Task: estimate the DFT-PBEsol result for Sr2Pd4As3Pb [No. 115].
Answer: E_f -0.70 eV per atom

Task: estimate the MACE-MPA-0 (machine-learned potential) result for In3BSb4 [No. 38].
Answer: E_f 0.14 eV per atom

Task: estimate the vdW-DF-cx result for NiZn2In [P63/mmc] (remark: doubtful: it includes the strain energy of another functional's geometry).
Answer: E_f -0.07 eV per atom

Q: What does RPA@r²SCAN give for SrMg2P2O8 [R3m]?
A: The E_f is -2.76 eV per atom.

Q: What does DFT-PBEsol give for Mg2SnTe4 [No. 121]?
A: The E_f is -0.46 eV per atom.

Task: estimate the vdW-DF-C09 result for Lu2Si2Se7 [C2/m] (remark: doubtful: it includes the strain energy of another functional's geometry).
Answer: E_f -0.83 eV per atom

Q: What does PET-OMat-S (machine-learned potential) give for Co2Ag [No. 139]?
A: The E_f is 0.27 eV per atom.

Q: What does hybrid DFT (HSE06) give for PtZn7Ni [No. 42]?
A: The E_f is -0.24 eV per atom.

Q: What does DFT (r2SCAN) give for Ti6CoS2 [No. 189]?
A: The E_f is -0.86 eV per atom.

Q: What does vdW-DF3-opt2 give for Sc3CuPt [No. 10]?
A: The E_f is -0.59 eV per atom.

Task: estimate the DFT-PBEsol result for InGa3N2As2 [No. 35].
Answer: E_f -0.08 eV per atom

Q: What does DFT-PBEsol give for Sr2Cu2BiSb [No. 115]?
A: The E_f is -0.49 eV per atom.

Task: estimate the DFT-PBEsol result for Hg2CdTe3 [No. 139].
Answer: E_f -0.13 eV per atom

Q: What does SevenNet-l3i5 (machine-learned potential) give for SrCaSc4O8 [No. 38]?
A: The E_f is -3.35 eV per atom.

Task: estimate the r²SCAN+D3(BJ) result for Ba4BiTe2Br [No. 139] (remark: doubtful: it includes the strain energy of another functional's geometry).
Answer: E_f -1.95 eV per atom

Task: estimate the DFT (r2SCAN) result for Zr3Pd3Al2Ga [No. 38] (Amm2-ordered, unlike-pair fraction 50%).
Answer: E_f -0.81 eV per atom

Q: What does DFT-PBEsol give for UCr2 [No. 227]?
A: The E_f is 0.24 eV per atom.

Q: What does optB88-vdW give for BaSr4Ca [Amm2]?
A: The E_f is 0.01 eV per atom.

Q: What does hybrid DFT (HSE06) give for Ca3V2O8 [C2/m]?
A: The E_f is -2.95 eV per atom.
Experimentally, Ca3V2O8 (R3c) has a formation enthalpy of -3782.5 kJ/mol (298 K).

Task: estimate the MACE-MPA-0 (machine-learned potential) result for Zr8Au4Zn3Hg [No. 71].
Answer: E_f -0.36 eV per atom

Q: What does SevenNet-0 (machine-learned potential) give for CaTiSeO6 [No. 163]?
A: The E_f is -2.07 eV per atom.

Q: What does r²SCAN-L give for ScNbRu [No. 47]?
A: The E_f is -0.29 eV per atom.

Task: estimate the DFT-PBEsol result for CuSbF6 [No. 225].
Answer: E_f -2.02 eV per atom

Task: estimate the DFT (LDA) result for CuInSn [No. 166] (remark: doubtful: it includes the strain energy of another functional's geometry).
Answer: E_f 0.05 eV per atom